First-principles data

| Compound | Space group | Functional | Remark | ΔEf [eV/atom] |
|---|---|---|---|---|
| HfNbCAl | P63mc | MS2 | doubtful: it includes the strain energy of another functional's geometry | -0.66 |
| MgHg3O4 | P-43m | HSE06 hybrid DFT | - | -0.74 |
| Ba4ZnCd3Sn4 | Imm2 | HSE06 hybrid DFT | - | -0.62 |
| HfZrMo4 | F-43m | TPSS | - | -0.13 |